When Ta2MnFeIr2Zn2 (space group P-4m2, no. 115) is calculated with r2SCAN, the sizes of spin moments (with spin-orbit coupling, Mn) is 3.61 μB, the sizes of spin moments (with spin-orbit coupling, Fe) is 2.44 μB and the net spin moment (with spin-orbit coupling) is 1.43 μB per formula unit.

When Pu2Pd2In (space group P4/mbm, no. 127) is calculated with r2SCAN, the sizes of spin moments (with spin-orbit coupling, Pu) is 4.64 μB.

When RbYbO2 (space group R-3m, no. 166) is calculated with r2SCAN, the sizes of spin moments (with spin-orbit coupling, Yb) is 0.84 μB and the net spin moment (with spin-orbit coupling) is 0.92 μB per formula unit.

When Na3GdI2Br4 (space group C2) is calculated with r²SCAN+rVV10, the sizes of spin moments (with spin-orbit coupling, Gd) is 6.95 μB and the net spin moment (with spin-orbit coupling) is 6.98 μB per formula unit.